DFT results

[PW6B95-D3(BJ)//ωB97X-D3(BJ)] vapor-phase oxidative addition (OA) step NiCl2 + CH4 → NiH(CH3)Cl2 (remark: the same calculation in ωB97M-V missed its lab check on activation energies): enthalpy of activation at 298 K (triplet pathway, from separated reactants) = 273.7 kJ mol⁻¹
[PW6B95-D3(BJ)//ωB97X-D3(BJ) (ωB97X-V for some structures)] the gas-phase oxygen transfer Co(CH2CHCH2)(CO)2 + N2O → CoO(CH2CHCH2)(CO)2 + N2 (remark: the same calculation in ωB97M-V missed its lab check on activation energies; spin-contaminated; a far lower saddle may exist): Δ‡H at 298 K (singlet PES, referenced to separated reactants) = 122.5 kJ mol⁻¹